Calculated properties

ωB97M-V/SMD//B3LYP-D4 with no outer waters run on [TaO(OH)3(H2O)2]⁰(aq), distorted octahedral, singlet finished: Wiberg bond order from Ta to oxo = 1.70, lowest Wiberg bond order from Ta to hydroxide = 0.77, highest Wiberg bond order from Ta to hydroxide = 0.83, lowest Wiberg bond order from Ta to water = 0.19, highest Wiberg bond order from Ta to water = 0.30